Ti(CH₃CH(CH₃)OH)(NH₂) on N/Ti-terminated TiN(100) was studied in rev-vdW-DF2 (remark: some starts fell apart, so it may be short-lived), where its total net Bader charge summed over the adsorbate atoms equals 0.40 e, its adsorbate-induced work function change, one adsorbate per 1.07 nm² equals -1.02 eV and its highest harmonic wavenumber of the adsorbate equals 3579 cm-1.